Relaxed structures from a DFT study of SiH3SiH2 adsorbed on Si-terminated tetragonal MoSi2(112) precovered with 8.1 Cl per nm²

They can include metastable forms and reference structures, such as a clean host or a free molecule. Learned potentials proposed many of the starting structures, and made any amorphous part.

A slab (Cl10H5Mo24Si62), relaxed in rev-vdW-DF2 with the first 48 atoms held:
101
Lattice="12.8556 0 0 -3.222 9.6417 0 0 0 27.5" pbc="T T F"
Si 3.178 3.18 6
Si 9.606 3.18 6
Si -0.039 6.394 6
Si 6.389 6.394 6
Si 3.172 9.608 6
Si 9.6 9.608 6
Si 5.609 2.397 6.673
Si 12.036 2.397 6.673
Si 2.392 5.611 6.673
Si 8.82 5.611 6.673
Si -0.825 8.825 6.673
Si 5.603 8.825 6.673
Mo 1.581 1.583 7.321
Mo 8.009 1.583 7.321
Mo 4.793 4.797 7.321
Mo 11.22 4.797 7.321
Mo 1.576 8.011 7.321
Mo 8.004 8.011 7.321
Si 3.982 0.769 7.968
Si 10.41 0.769 7.968
Si 0.765 3.983 7.968
Si 7.193 3.983 7.968
Si 3.977 7.197 7.968
Si 10.404 7.197 7.968
Si 3.196 3.199 8.641
Si 9.624 3.199 8.641
Si -0.02 6.413 8.641
Si 6.407 6.413 8.641
Si 3.191 9.627 8.641
Si 9.619 9.627 8.641
Mo 5.597 2.385 9.289
Mo 12.024 2.385 9.289
Mo 2.38 5.599 9.289
Mo 8.808 5.599 9.289
Mo -0.836 8.813 9.289
Mo 5.591 8.813 9.289
Si 1.57 1.571 9.937
Si 7.997 1.571 9.937
Si 4.781 4.785 9.937
Si 11.209 4.785 9.937
Si 1.564 7.999 9.937
Si 7.992 7.999 9.937
Si 4 0.787 10.609
Si 10.428 0.787 10.609
Si 0.784 4.001 10.609
Si 7.212 4.001 10.609
Si 3.995 7.215 10.609
Si 10.423 7.215 10.609
Mo 9.606 3.193 11.22
Mo 3.173 9.624 11.236
Mo 3.203 3.175 11.255
Mo -0.021 6.414 11.258
Mo 6.404 6.394 11.277
Mo 9.614 9.604 11.27
Si 5.59 2.372 11.921
Si 2.426 5.601 11.869
Si 8.756 5.658 11.869
Si -0.827 8.836 11.878
Si 5.588 8.831 11.888
Si 12.01 2.373 12.021
Si 8.058 1.6 12.525
Si -1.476 4.742 12.529
Si 1.592 1.593 12.619
Si 1.635 8.071 12.648
Si 4.824 4.766 12.729
Si 8.044 8.017 12.775
Mo 3.99 7.237 13.124
Mo 10.399 0.788 13.179
Mo 7.27 3.934 13.203
Mo 0.859 4.036 13.151
Mo -2.385 7.224 13.181
Mo 4.003 0.763 13.254
Si 3.161 3.27 13.823
Si 0.093 6.338 13.793
Si 6.296 6.658 13.819
Si -3.063 9.568 13.809
Si 9.569 4.898 13.962
Si 6.156 2.01 14.428
Si 9.325 2.652 14.446
Si 2.989 9.245 14.44
Si 2.618 5.613 14.51
Si -0.481 8.524 14.467
Si 5.559 8.981 14.518
Si 11.745 1.28 15.232
Cl -0.069 3.24 15.397
Cl 6.739 5.251 15.389
Cl 3.103 1.854 15.473
Cl 9.837 6.356 15.573
Cl 2.521 8.744 16.426
Cl 5.979 2.405 16.485
Cl -0.765 8.527 16.538
Cl 9.224 2.762 16.566
Cl 2.603 5.327 16.581
Cl 5.859 8.662 16.584
H 8.912 8.7 17.398
Si 12.135 0.552 17.452
H 0.68 1.02 17.703
H 9.394 0.931 19.128
Si 10.812 1.373 19.209
H 10.892 2.862 19.24
H 11.428 0.837 20.461

A slab (Cl10H5Mo24Si62), relaxed in rev-vdW-DF2 with the first 48 atoms held:
101
Lattice="12.8556 0 0 -3.222 9.6417 0 0 0 27.5" pbc="T T F"
Si 3.178 3.18 6
Si 9.606 3.18 6
Si -0.039 6.394 6
Si 6.389 6.394 6
Si 3.172 9.608 6
Si 9.6 9.608 6
Si 5.609 2.397 6.673
Si 12.036 2.397 6.673
Si 2.392 5.611 6.673
Si 8.82 5.611 6.673
Si -0.825 8.825 6.673
Si 5.603 8.825 6.673
Mo 1.581 1.583 7.321
Mo 8.009 1.583 7.321
Mo 4.793 4.797 7.321
Mo 11.22 4.797 7.321
Mo 1.576 8.011 7.321
Mo 8.004 8.011 7.321
Si 3.982 0.769 7.968
Si 10.41 0.769 7.968
Si 0.765 3.983 7.968
Si 7.193 3.983 7.968
Si 3.977 7.197 7.968
Si 10.404 7.197 7.968
Si 3.196 3.199 8.641
Si 9.624 3.199 8.641
Si -0.02 6.413 8.641
Si 6.407 6.413 8.641
Si 3.191 9.627 8.641
Si 9.619 9.627 8.641
Mo 5.597 2.385 9.289
Mo 12.024 2.385 9.289
Mo 2.38 5.599 9.289
Mo 8.808 5.599 9.289
Mo -0.836 8.813 9.289
Mo 5.591 8.813 9.289
Si 1.57 1.571 9.937
Si 7.997 1.571 9.937
Si 4.781 4.785 9.937
Si 11.209 4.785 9.937
Si 1.564 7.999 9.937
Si 7.992 7.999 9.937
Si 4 0.787 10.609
Si 10.428 0.787 10.609
Si 0.784 4.001 10.609
Si 7.212 4.001 10.609
Si 3.995 7.215 10.609
Si 10.423 7.215 10.609
Mo 3.201 3.182 11.248
Mo 9.603 3.187 11.205
Mo 3.177 9.623 11.229
Mo -0.033 6.417 11.285
Mo 6.415 6.391 11.279
Mo 9.615 9.607 11.26
Si 5.598 2.375 11.923
Si 2.416 5.608 11.867
Si 8.779 5.627 11.906
Si -0.823 8.842 11.881
Si 5.592 8.828 11.888
Si 12.002 2.391 12.021
Si 8.066 1.596 12.513
Si 1.61 1.617 12.601
Si -1.533 4.743 12.587
Si 1.637 8.075 12.619
Si 4.829 4.77 12.707
Si 8.033 8.003 12.801
Mo 3.992 7.24 13.114
Mo 4.023 0.772 13.225
Mo 10.405 0.79 13.181
Mo 7.265 3.923 13.206
Mo 0.85 4.051 13.157
Mo -2.386 7.254 13.238
Si -3.029 9.615 13.749
Si 3.159 3.327 13.788
Si 0.071 6.348 13.834
Si 6.294 6.636 13.829
Si 9.528 4.952 14.12
Si 6.211 1.963 14.43
Si 9.315 2.656 14.434
Si 2.981 9.219 14.425
Si 2.635 5.635 14.506
Si -0.408 8.573 14.461
Si 5.583 8.949 14.527
H 10.171 7.665 15.048
Si 11.783 1.338 15.144
Cl 3.191 1.941 15.419
Cl -0.016 3.231 15.42
Cl 6.638 5.174 15.387
Si 9.791 6.362 15.915
Cl 2.469 8.691 16.399
Cl 6.044 2.325 16.499
H 8.552 6.957 16.497
Cl -0.798 8.825 16.521
Cl 9.245 2.654 16.558
Cl 2.729 5.293 16.571
Cl 5.785 8.596 16.586
H -0.072 5.873 16.893
Cl 11.975 0.631 17.073
Si -1.421 5.839 17.52
H 11.143 4.464 18.019
H -1.521 6.813 18.644

A slab (Cl10H5Mo24Si62), relaxed in rev-vdW-DF2 with the first 48 atoms held:
101
Lattice="12.8556 0 0 -3.222 9.6417 0 0 0 27.5" pbc="T T F"
Si 3.178 3.18 6
Si 9.606 3.18 6
Si -0.039 6.394 6
Si 6.389 6.394 6
Si 3.172 9.608 6
Si 9.6 9.608 6
Si 5.609 2.397 6.673
Si 12.036 2.397 6.673
Si 2.392 5.611 6.673
Si 8.82 5.611 6.673
Si -0.825 8.825 6.673
Si 5.603 8.825 6.673
Mo 1.581 1.583 7.321
Mo 8.009 1.583 7.321
Mo 4.793 4.797 7.321
Mo 11.22 4.797 7.321
Mo 1.576 8.011 7.321
Mo 8.004 8.011 7.321
Si 3.982 0.769 7.968
Si 10.41 0.769 7.968
Si 0.765 3.983 7.968
Si 7.193 3.983 7.968
Si 3.977 7.197 7.968
Si 10.404 7.197 7.968
Si 3.196 3.199 8.641
Si 9.624 3.199 8.641
Si -0.02 6.413 8.641
Si 6.407 6.413 8.641
Si 3.191 9.627 8.641
Si 9.619 9.627 8.641
Mo 5.597 2.385 9.289
Mo 12.024 2.385 9.289
Mo 2.38 5.599 9.289
Mo 8.808 5.599 9.289
Mo -0.836 8.813 9.289
Mo 5.591 8.813 9.289
Si 1.57 1.571 9.937
Si 7.997 1.571 9.937
Si 4.781 4.785 9.937
Si 11.209 4.785 9.937
Si 1.564 7.999 9.937
Si 7.992 7.999 9.937
Si 4 0.787 10.609
Si 10.428 0.787 10.609
Si 0.784 4.001 10.609
Si 7.212 4.001 10.609
Si 3.995 7.215 10.609
Si 10.423 7.215 10.609
Mo 3.18 3.193 11.224
Mo 9.63 3.176 11.244
Mo 9.603 9.626 11.235
Mo -0.024 6.394 11.278
Mo 6.406 6.413 11.255
Mo 3.18 9.606 11.275
Si 12.02 2.369 11.912
Si 8.849 5.606 11.867
Si 2.326 5.664 11.873
Si -0.841 8.831 11.892
Si 5.606 8.822 11.914
Si 5.58 2.371 12.032
Si 1.625 1.603 12.522
Si 4.964 4.74 12.528
Si 8.016 1.599 12.599
Si 11.254 4.766 12.714
Si 8.053 8.066 12.652
Si 1.621 8.026 12.786
Mo 10.418 7.236 13.114
Mo 3.956 0.795 13.195
Mo 10.427 0.774 13.247
Mo 0.836 3.93 13.202
Mo 7.302 4.044 13.154
Mo 4.045 7.215 13.181
Si 9.613 3.225 13.806
Si 6.513 6.343 13.8
Si -0.135 6.673 13.819
Si 3.427 9.55 13.814
Si 3.15 4.871 13.947
Si -0.322 2.027 14.431
Si 9.397 9.251 14.415
Si 2.842 2.638 14.489
Si 9.162 5.544 14.495
Si -0.904 8.982 14.54
Si 5.99 8.508 14.551
Si 5.361 1.361 15.127
Cl 6.406 3.254 15.397
Cl 0.307 5.255 15.38
Cl 9.46 1.81 15.475
Cl 3.394 6.357 15.57
Cl 8.837 8.704 16.394
Cl -0.532 2.407 16.485
Cl 2.706 2.765 16.586
Cl 9.28 5.272 16.565
Cl -0.691 8.605 16.592
Si 5.61 8.533 16.913
H 6.207 5.39 17.027
H 4.135 8.726 17.032
Cl 5.366 0.798 17.107
H 9.49 0.04 17.597
Si 6.105 6.51 18.002
H 7.36 6.607 18.799
H 4.952 6.235 18.914

A slab (Cl10H5Mo24Si62), relaxed in rev-vdW-DF2 with the first 48 atoms held:
101
Lattice="12.8556 0 0 -3.222 9.6417 0 0 0 27.5" pbc="T T F"
Si 3.178 3.18 6
Si 9.606 3.18 6
Si -0.039 6.394 6
Si 6.389 6.394 6
Si 3.172 9.608 6
Si 9.6 9.608 6
Si 5.609 2.397 6.673
Si 12.036 2.397 6.673
Si 2.392 5.611 6.673
Si 8.82 5.611 6.673
Si -0.825 8.825 6.673
Si 5.603 8.825 6.673
Mo 1.581 1.583 7.321
Mo 8.009 1.583 7.321
Mo 4.793 4.797 7.321
Mo 11.22 4.797 7.321
Mo 1.576 8.011 7.321
Mo 8.004 8.011 7.321
Si 3.982 0.769 7.968
Si 10.41 0.769 7.968
Si 0.765 3.983 7.968
Si 7.193 3.983 7.968
Si 3.977 7.197 7.968
Si 10.404 7.197 7.968
Si 3.196 3.199 8.641
Si 9.624 3.199 8.641
Si -0.02 6.413 8.641
Si 6.407 6.413 8.641
Si 3.191 9.627 8.641
Si 9.619 9.627 8.641
Mo 5.597 2.385 9.289
Mo 12.024 2.385 9.289
Mo 2.38 5.599 9.289
Mo 8.808 5.599 9.289
Mo -0.836 8.813 9.289
Mo 5.591 8.813 9.289
Si 1.57 1.571 9.937
Si 7.997 1.571 9.937
Si 4.781 4.785 9.937
Si 11.209 4.785 9.937
Si 1.564 7.999 9.937
Si 7.992 7.999 9.937
Si 4 0.787 10.609
Si 10.428 0.787 10.609
Si 0.784 4.001 10.609
Si 7.212 4.001 10.609
Si 3.995 7.215 10.609
Si 10.423 7.215 10.609
Mo 9.604 3.187 11.208
Mo 3.175 9.624 11.233
Mo 3.204 3.18 11.253
Mo -0.031 6.417 11.276
Mo 6.412 6.393 11.285
Mo 9.611 9.606 11.265
Si 5.598 2.376 11.918
Si 2.419 5.603 11.87
Si 8.772 5.643 11.899
Si -0.827 8.84 11.883
Si 5.587 8.826 11.887
Si 12.004 2.381 12.022
Si 8.057 1.599 12.498
Si 1.607 1.617 12.597
Si -1.506 4.733 12.551
Si 1.635 8.076 12.622
Si 4.834 4.767 12.739
Si 8.039 8.016 12.791
Mo 3.981 7.239 13.125
Mo 4.016 0.776 13.241
Mo 10.394 0.79 13.182
Mo 7.28 3.925 13.205
Mo 0.857 4.045 13.156
Mo -2.392 7.249 13.226
Si 3.17 3.3 13.814
Si 0.06 6.341 13.819
Si 6.288 6.684 13.823
Si -3.013 9.602 13.762
Si 9.573 4.891 14.058
Si 6.164 2.013 14.435
Si 2.967 9.247 14.431
Si 9.272 2.61 14.454
Si 2.618 5.623 14.512
Si -0.413 8.549 14.472
Si 5.525 8.994 14.522
Si 11.797 1.343 15.13
H 10.062 7.571 15.06
Cl 3.12 1.889 15.448
Cl -0.02 3.235 15.425
Cl 6.8 5.264 15.378
Si 10.178 6.166 15.866
H -1.255 5.805 16.179
Cl 2.451 8.746 16.408
Cl 5.978 2.415 16.492
Cl -0.803 8.695 16.543
Cl 9.227 2.661 16.576
Cl 2.613 5.33 16.584
Cl 5.722 8.675 16.585
Cl 11.966 0.63 17.064
H 7.691 7.139 17.673
Si 9.051 6.588 17.887
H 8.986 5.249 18.543
H 9.893 7.512 18.698

A slab (Cl10H5Mo24Si62), relaxed in rev-vdW-DF2 with the first 48 atoms held:
101
Lattice="12.8556 0 0 -3.222 9.6417 0 0 0 27.5" pbc="T T F"
Si 3.178 3.18 6
Si 9.606 3.18 6
Si -0.039 6.394 6
Si 6.389 6.394 6
Si 3.172 9.608 6
Si 9.6 9.608 6
Si 5.609 2.397 6.673
Si 12.036 2.397 6.673
Si 2.392 5.611 6.673
Si 8.82 5.611 6.673
Si -0.825 8.825 6.673
Si 5.603 8.825 6.673
Mo 1.581 1.583 7.321
Mo 8.009 1.583 7.321
Mo 4.793 4.797 7.321
Mo 11.22 4.797 7.321
Mo 1.576 8.011 7.321
Mo 8.004 8.011 7.321
Si 3.982 0.769 7.968
Si 10.41 0.769 7.968
Si 0.765 3.983 7.968
Si 7.193 3.983 7.968
Si 3.977 7.197 7.968
Si 10.404 7.197 7.968
Si 3.196 3.199 8.641
Si 9.624 3.199 8.641
Si -0.02 6.413 8.641
Si 6.407 6.413 8.641
Si 3.191 9.627 8.641
Si 9.619 9.627 8.641
Mo 5.597 2.385 9.289
Mo 12.024 2.385 9.289
Mo 2.38 5.599 9.289
Mo 8.808 5.599 9.289
Mo -0.836 8.813 9.289
Mo 5.591 8.813 9.289
Si 1.57 1.571 9.937
Si 7.997 1.571 9.937
Si 4.781 4.785 9.937
Si 11.209 4.785 9.937
Si 1.564 7.999 9.937
Si 7.992 7.999 9.937
Si 4 0.787 10.609
Si 10.428 0.787 10.609
Si 0.784 4.001 10.609
Si 7.212 4.001 10.609
Si 3.995 7.215 10.609
Si 10.423 7.215 10.609
Mo 9.606 3.193 11.22
Mo 3.173 9.624 11.235
Mo 3.203 3.175 11.255
Mo -0.021 6.414 11.257
Mo 6.404 6.394 11.277
Mo 9.614 9.604 11.27
Si 5.591 2.372 11.921
Si 2.425 5.601 11.869
Si 8.756 5.658 11.869
Si -0.827 8.836 11.878
Si 5.588 8.831 11.888
Si 12.01 2.373 12.021
Si 8.058 1.6 12.525
Si -1.476 4.742 12.529
Si 1.592 1.592 12.62
Si 1.635 8.071 12.647
Si 4.825 4.766 12.729
Si 8.044 8.017 12.775
Mo 3.99 7.237 13.124
Mo 10.399 0.789 13.179
Mo 7.27 3.935 13.203
Mo 0.859 4.036 13.151
Mo -2.385 7.224 13.181
Mo 4.003 0.762 13.254
Si 3.16 3.271 13.823
Si 0.094 6.339 13.792
Si 6.296 6.658 13.819
Si -3.063 9.569 13.809
Si 9.57 4.899 13.962
Si 6.157 2.009 14.428
Si 9.325 2.652 14.446
Si 2.989 9.244 14.44
Si 2.615 5.614 14.51
Si -0.481 8.525 14.467
Si 5.56 8.981 14.518
Si 11.743 1.283 15.232
Cl -0.068 3.241 15.396
Cl 6.741 5.252 15.39
Cl 3.105 1.856 15.473
Cl 9.84 6.354 15.573
Cl 2.52 8.743 16.426
Cl 5.982 2.404 16.485
Cl -0.765 8.527 16.537
Cl 9.228 2.765 16.566
Cl 2.596 5.328 16.582
Cl 5.859 8.666 16.584
H 8.909 8.703 17.397
Si 12.137 0.555 17.451
H 0.683 1.019 17.699
H 9.404 0.942 19.14
Si 10.825 1.381 19.213
H 10.908 2.87 19.243
H 11.447 0.842 20.462

A slab (Cl10Mo24Si60), relaxed in rev-vdW-DF2 with the first 48 atoms held:
94
Lattice="12.8556 0 0 -3.222 9.6417 0 0 0 27.5" pbc="T T F"
Si 3.178 3.18 6
Si 9.606 3.18 6
Si -0.039 6.394 6
Si 6.389 6.394 6
Si 3.172 9.608 6
Si 9.6 9.608 6
Si 5.609 2.397 6.673
Si 12.036 2.397 6.673
Si 2.392 5.611 6.673
Si 8.82 5.611 6.673
Si -0.825 8.825 6.673
Si 5.603 8.825 6.673
Mo 1.581 1.583 7.321
Mo 8.009 1.583 7.321
Mo 4.793 4.797 7.321
Mo 11.22 4.797 7.321
Mo 1.576 8.011 7.321
Mo 8.004 8.011 7.321
Si 3.982 0.769 7.968
Si 10.41 0.769 7.968
Si 0.765 3.983 7.968
Si 7.193 3.983 7.968
Si 3.977 7.197 7.968
Si 10.404 7.197 7.968
Si 3.196 3.199 8.641
Si 9.624 3.199 8.641
Si -0.02 6.413 8.641
Si 6.407 6.413 8.641
Si 3.191 9.627 8.641
Si 9.619 9.627 8.641
Mo 5.597 2.385 9.289
Mo 12.024 2.385 9.289
Mo 2.38 5.599 9.289
Mo 8.808 5.599 9.289
Mo -0.836 8.813 9.289
Mo 5.591 8.813 9.289
Si 1.57 1.571 9.937
Si 7.997 1.571 9.937
Si 4.781 4.785 9.937
Si 11.209 4.785 9.937
Si 1.564 7.999 9.937
Si 7.992 7.999 9.937
Si 4 0.787 10.609
Si 10.428 0.787 10.609
Si 0.784 4.001 10.609
Si 7.212 4.001 10.609
Si 3.995 7.215 10.609
Si 10.423 7.215 10.609
Mo 9.605 3.194 11.221
Mo 3.176 9.624 11.234
Mo 3.208 3.177 11.261
Mo -0.024 6.416 11.266
Mo 6.402 6.39 11.282
Mo 9.616 9.603 11.251
Si 5.593 2.371 11.933
Si 2.422 5.599 11.868
Si 8.758 5.654 11.869
Si -0.832 8.844 11.878
Si 5.588 8.83 11.887
Si 12.008 2.372 12.026
Si 8.071 1.606 12.533
Si -1.487 4.749 12.543
Si 1.591 1.588 12.646
Si 1.621 8.076 12.623
Si 4.829 4.773 12.723
Si 8.044 8.019 12.759
Mo 3.978 7.24 13.12
Mo 4.015 0.754 13.238
Mo 10.414 0.763 13.165
Mo 7.275 3.931 13.212
Mo 0.845 4.043 13.155
Mo -2.394 7.238 13.178
Si 3.132 3.34 13.806
Si 0.079 6.373 13.809
Si 6.28 6.663 13.82
Si -3.109 9.618 13.799
Si 9.555 4.926 13.982
Si 6.236 1.969 14.437
Si 2.946 9.216 14.439
Si 9.409 2.662 14.454
Si 2.521 5.693 14.516
Si -0.564 8.599 14.472
Si 5.515 8.983 14.518
Si 11.691 1.231 15.388
Cl 3.246 1.952 15.441
Cl -0.036 3.23 15.378
Cl 6.723 5.25 15.389
Cl 9.802 6.397 15.577
Cl 2.45 8.726 16.418
Cl 6.134 2.342 16.504
Cl -0.897 8.678 16.535
Cl 9.358 2.783 16.583
Cl 2.561 5.353 16.576
Cl 5.832 8.692 16.576
